Computed values

crystal & symmetry & case & theory & result \\
\hline
MgHg2Se3 & Imm2 & temperature: 300 & HSE06 & lattice thermal conductivity in its best direction at 300 K by the Boltzmann equation in HSE06 1.58 W/(m K); mean lattice thermal conductivity with one isotope of each element at 300 K by the Boltzmann equation in HSE06 1.21 W/(m K); share of the heat-carrying phonons' scattering that is by four-phonon collisions at 300 K by the Boltzmann equation in HSE06 30.0 %; free path beyond which half of the heat is carried at 300 K by the Boltzmann equation in HSE06 51.4 nm; lattice thermal conductivity along a at 300 K by the Boltzmann equation in HSE06 1.58 W/(m K); lattice thermal conductivity along b at 300 K by the Boltzmann equation in HSE06 0.79 W/(m K) \\
Ba$_6$HfO$_8$ & Fm$\bar{3}$m & temperature: 300 & HSE06 & lattice thermal conductivity in its best direction at 300 K by the Boltzmann equation in HSE06 1.70 W/(m K); mean lattice thermal conductivity with one isotope of each element at 300 K by the Boltzmann equation in HSE06 1.71 W/(m K); share of the heat-carrying phonons' scattering that is by four-phonon collisions at 300 K by the Boltzmann equation in HSE06 14.0 %; free path beyond which half of the heat is carried at 300 K by the Boltzmann equation in HSE06 4.9 nm; lattice thermal conductivity along a at 300 K by the Boltzmann equation in HSE06 1.70 W/(m K); lattice thermal conductivity along b at 300 K by the Boltzmann equation in HSE06 1.70 W/(m K) \\
BaGeO$_6$Te & P312 & temperature: 300 & HSE06 & lattice thermal conductivity in its best direction at 300 K by the Boltzmann equation in HSE06 9.96 W/(m K); mean lattice thermal conductivity with one isotope of each element at 300 K by the Boltzmann equation in HSE06 8.20 W/(m K); share of the heat-carrying phonons' scattering that is by four-phonon collisions at 300 K by the Boltzmann equation in HSE06 6.0 %; free path beyond which half of the heat is carried at 300 K by the Boltzmann equation in HSE06 23.8 nm; lattice thermal conductivity along a at 300 K by the Boltzmann equation in HSE06 9.96 W/(m K); lattice thermal conductivity along b at 300 K by the Boltzmann equation in HSE06 9.96 W/(m K) \\
AlPSeZn & R3m & - & HSE06 & lattice thermal conductivity in its best direction at 300 K by the Boltzmann equation in HSE06 26.61 W/(m K) \\